First-principles data

| Crystal | Symmetry | System | Functional | Remark | Result |
|---|---|---|---|---|---|
| HfZrO4 | Cmmm | As replacing Zr | r2SCAN with HSE06 band edges | this method missed its lab check | highest thermodynamically stable charge state 1 e; minimum stable charge state -1 e |
| amorphous phase of In-Ga-Zn-O with 2:2:1 cation stoichiometry | - | In atom (with a share of the trapped electrons; neighbours O at 2.19, 2.28, 2.39 and 2.47 Å; nearest metal In at 2.80 Å; 2.52 Å from the defect) at interstitial H (charge -1; as a hydroxyl; nearest metals Zn at 2.2 Å, In at 2.5 Å, In at 2.6 Å, Ga at 2.7 Å and Zn at 2.7 Å) | HSE06 ΔSCF on r2SCAN geometries | not checked against measurements; a learned potential made the glass; metals trap two of the electrons, and in HSE06 such forms are almost never as stable as charge +1; includes a lasting rearrangement of the glass; without the cell's charged background, about 0.2 eV higher per unit of positive charge | ΔBE(In 3d) relative to the In mean in the defect-free film 0.00 eV |
| intermediate of the gas-phase ligand exchange Ti(N(CH3)2)4 + AlH(CH3)2 → TiH(N(CH3)2)3 + Al(N(CH3)2)(CH3)2 | - | on the singlet surface, new bonds made with the old ones still present | ωB97X-D3(BJ) | - | length of the Ti–N bond that is cleaved in the reaction 2.12 Å; Ti–N Mayer BO (bond cleaved in the reaction) 0.56; length of the Al–H bond that is cleaved in the reaction 1.66 Å; Al–H Mayer BO (bond cleaved in the reaction) 0.59; distance between the Ti and H atoms that become bonded in the reaction 2.00 Å; titanium-hydrogen bond order from Mayer analysis for the bond that the reaction forms 0.34 |
| COH adsorbate on Mo3Si(110), Si-terminated | - | - | rev-vdW-DF2 | - | minimum adsorbate–surface C–Mo distance 2.12 Å; minimum adsorbate–surface C–Si distance 2.31 Å; C–O bond length in the adsorbate 1.36 Å; O–H bond length in the adsorbate 0.98 Å |
| gaseous Mo(EtCp)2H2 | - | name: bis(ethylcyclopentadienyl)dihydridomolybdenum | ωB97M-V//ωB97X-D3(BJ) | not checked against measurements | vertical IP 6.13 eV; IP_ad 5.95 eV |
| polar orthorhombic (Pca21) HfO2 with Sc on 12.5% of the cation sites and F on 6.25% of the anion sites | - | stress-free, one quasi-random Hf28Sc4O60F4 cell, single domain, axis 1 the long one and 3 along the polarization as counted from fluorite | LDA | not checked against measurements | elastic stiffness C11 411 GPa; elastic stiffness C22 397 GPa; elastic stiffness C33 395 GPa; elastic stiffness C23 136 GPa; elastic stiffness C13 127 GPa; elastic stiffness C12 162 GPa |
| lanthanum-doped Hf0.5Zr0.5O2, antipolar orthorhombic phase (Pbca), 6.25% of cation sites doped, 1.56% of oxygen sites vacant as compensation | - | epitaxial constraint: polar phase (111), biaxial strain 0%, orientation of lowest energy for this phase, 1 SQS, Hf15Zr15La2O63 | r2SCAN+rVV10 | not checked against measurements | energy difference from the polar Pca2_1 film, E − E_film(Pca2_1) -10.2 meV per formula unit |
| gaseous Sn(NHMe)4 | - | name: tetrakis(methylamido)tin | binary-encounter-Bethe (BEB) theory on Hartree-Fock orbitals with an ωB97M-V threshold | not checked against measurements | total electron ionization (EI) cross-section maximum 24.6 Å²; electron energy at which the ionization cross section peaks 74 eV |